Computed values

1. HfNF [R-3m]: r2SCAN (remark: doubtful: two programs disagree under PBEsol) electron effective mass 0.95 m_e
2. C10H12O8 [P-1]: rVV10 (remark: doubtful) electron effective mass 5.10 m_e
3. LuYO4 [Cm]: PBEsol electron effective mass 4.34 m_e
4. GdSH [P-6m2]: PBEsol electron effective mass 0.66 m_e
5. Ga2BPAs2 [Imm2], biaxially strained by +3% in the (001) plane, cell otherwise fixed: r2SCAN electron effective mass 0.28 m_e
6. MgHgTe2 [Pmn21], +0.75% uniaxial strain along [010]: r2SCAN electron effective mass 0.11 m_e
7. AsOF [Cc]: HSE06+D3 electron effective mass 0.84 m_e
8. Cu2AlBS4 [Aem2]: PBEsol electron effective mass 0.51 m_e
9. SnGeSi3 [Imm2]: vdW-DF2 (remark: doubtful) electron effective mass 0.28 m_e
10. Ca2GeO4 [P21/c]: PBEsol electron effective mass 0.43 m_e
11. Li2MgI4 [P-1]: PBEsol electron effective mass 0.37 m_e
12. Sc2H2FBr3 [P3m1]: HSE06+D3 electron effective mass 2.05 m_e